GW (G0W0@PBE) gives H₂SnMoO₆ [R3̄] a computed min. direct gap of 2.788 eV. DFT-PBE gives Cs₂Al₂SO₃ [R3̄m] a V/N of 21.1 Å^3/atom. DFT-PBE predicts that TiMoH [Cm] (-2% uniaxial strain along [001]) has a computed energy gap of 0.00 eV. PW91 predicts that Ti₄Ni₇Ge₆ [Im3̄m] (remark: doubtful) has a DOS within ~0.4 eV of E_F of 0.887 states/eV per atom. DFT (LDA) gives MgGe₂SnSe₅ [P3m1] a V/N of 21.9 Å^3/atom. EAM (force field) gives Pt₃Au [Pm3̄m] (on the lattice of Ni3Au) a lowest zone-centre optic mode frequency (negative when imaginary) of 130.6 1/cm. DFT-PBE predicts that Hf4Co7Ge6 [Im-3m] (-0.75% biaxial strain in the (110) plane) (remark: doubtful) has an average in-plane stress (σ_xx + σ_yy)/2 (tensile > 0) of -2.769 GPa. revPBE predicts that zinc-blende GaN (+1.5% uniaxial strain along [111], other dimensions held) has a computed min. direct gap of 1.218 eV. In the lab, unstrained GaN (zincblende, F-43m) shows a band gap of 3.3 eV (0 K). GFN1-xTB (tight binding) predicts that IrNi3Si4 [Pm] (remark: doubtful: it relaxed to a cell whose proportions differ from the given one's by over 8%) has a V/N of 14.2 Å^3/atom. DFT-PBE gives InAlAsBi [Pm] (on the lattice of InAlAsSb) a mean nearest-neighbour (NN) spacing of 2.592 Å and an average nearest-neighbor distance at the 4-coordinate Bi site of 2.776 Å. DFT-PBEsol predicts that GeSi₃O₈ [C2] (+1.6% biaxial strain in the (001) plane) has a cell parameter a of 7.229 Å, a b lattice parameter of 7.224 Å, a c-axis length of 7.027 Å, a volumetric mass density of 2.578 g/cm^3, a mean nearest-neighbour (NN) spacing of 1.633 Å and a shortest Ge–neighbor distance in the first coordination shell of 1.740 Å. DFT-PBEsol gives a sheet of InGaS₂ (on the lattice of InGaSe2) a mean nearest-neighbour (NN) spacing of 2.475 Å, a thickness between the outermost atoms of 4.755 Å and an average nearest-neighbor distance at the 3-coordinate S site of 2.475 Å. PET-MAD-S 1.6 (machine-learned potential) predicts that In₃Al₃PSb₅ [P3m1] has a C44 of 22.23 GPa, a ν_H of 0.290, an empirically predicted hardness H_V of 3.660 GPa, a longitudinal sound velocity v_l (polycrystalline) of 4.123 km/s, a shear sound speed (polycrystalline) of 2.241 km/s and a θ_D from the mean sound velocity of 238.1 K. PBE0@PBE predicts that Ta₃NbO₁₀ [Amm2] (at 1.5 GPa) has a computed min. direct gap of 5.515 eV. DFT-PBEsol gives MgCdZn₂O₄ [P3m1] (+2.25% biaxial strain in the (11-20) plane) a computed min. direct gap of 0.340 eV. GFN1-xTB (tight binding) predicts that WMoSe₄ [P6̄m2] (+2% biaxial strain in the (0001) plane, other dimensions held) (remark: doubtful: it relaxed to a cell whose proportions differ from the given one's by over 8%) has an electron band mass of 0.94 m₀.